At the HSE level, Ge on the B site in a sheet of AgBSe$_{2}$ (on 1 of 8 sublattice sites) (remark: doubtful) shows an electron affinity of 4.7 eV.
According to TPSS, a sheet of Ta2WMoO11 in R3m (1 layer) (remark: doubtful) has an electron affinity of 5.9 eV.
According to LDA, the (100) surface of NbVO5 in P4/nmm (16.9 Å film) has an electron affinity of 6.0 eV.
According to GGA-PBEsol, the (100) surface of Cu2CdSiS4 in I-42m (10.8 Å film) has an electron affinity of 4.9 eV.
According to r²SCAN, the (1 1 0) surface plane of SrAgBi in F-43m (5.0 Å thick film) has an electron affinity of 2.8 eV.
At the HSE12 level, the (001) surface of AgPbAsS3 in P21/c (3.6 Å film) shows an electron affinity of 3.2 eV.
According to TASK, a neutral Mo vacancy in a sheet of HfMo2O8 (33-atom cell) (remark: doubtful) has an electron affinity of 7.0 eV.
At the EV93 level, the (11-20) surface plane of YScCS in R3m (3.6 Å thick film) shows an electron affinity of 1.9 eV.
At the HSE level, the (1 0 0) surface plane of RbAg$_{3}$Se$_{2}$ in C2/m (15.0 Å thick film) shows an electron affinity of 3.6 eV.
According to vdW-DF2, an atomically thin sheet of Li$_{2}$HfCl$_{6}$ (lithium hafnium chloride) in R-3 (2 ML) has an electron affinity of 4.2 eV.
At the r2SCAN+rVV10 level, the (1 1 0) surface plane of ZrPbO$_{4}$ in I4$_{1}$/a (7.4 Å thick film) shows an electron affinity of 5.3 eV.
At the HSE level, the (100) surface of MgGa2GeN4 in I-42m (9.2 Å film) shows an electron affinity of 5.7 eV.
According to HISS+SOC, the (1 1 0) surface plane of Ba$_{2}$SeTe in P4/mmm (6.8 Å thick film) has an electron affinity of 2.1 eV.
According to sX-LDA, the (10-10) surface of ZnSnF6 in R-3 (6.0 Å film) has an electron affinity of 6.2 eV.
According to HSEsol, the (10-10) surface plane of In$_{3}$P$_{2}$As in P6$_{3}$mc (10.9 Å thick film) has an electron affinity of 4.0 eV.
According to r2SCAN+D3(BJ)-ATM, the (0 1 0) surface plane of BaCaCdAs$_{2}$ in Cmc2$_{1}$ (8.8 Å thick film) has an electron affinity of 1.7 eV.
At the r²SCAN level, the (010) surface of Zn5SSe2Te2 in Cm (4.1 Å film) shows an electron affinity of 2.9 eV.
According to r²SCAN, the (1 1 0) surface plane of MgCd$_{4}$O$_{5}$ in I4/mmm (4.6 Å thick film) has an electron affinity of 4.2 eV.
According to r2SCAN+D3(BJ), the (0 1 0) surface plane of Cs$_{2}$NaVO$_{4}$ in P2$_{1}$/m (15.3 Å thick film) has an electron affinity of 1.4 eV.
According to LDA, the (11-20) surface of ScAgTe2 in R3m (4.2 Å film) has an electron affinity of 4.3 eV.
At the r²SCAN level, the (1 0 1) surface plane of Ge$_{2}$Si in I4$_{1}$/amd (7.7 Å layer with hydrogen surface passivation) shows an electron affinity of 3.2 eV.
At the HSEsol level, the (0 1 0) surface plane of HgSnS in P2$_{1}$/m (11.9 Å thick film) shows an electron affinity of 4.1 eV.
According to HSE, the (1 1 0) surface plane of BeGeSb$_{2}$ in I-42d (8.2 Å thick film) has an electron affinity of 4.5 eV.
At the HSE06+D3 level, an atomically thin sheet of LiYI$_{4}$ in P2/m (2 ML) shows an electron affinity of 3.8 eV.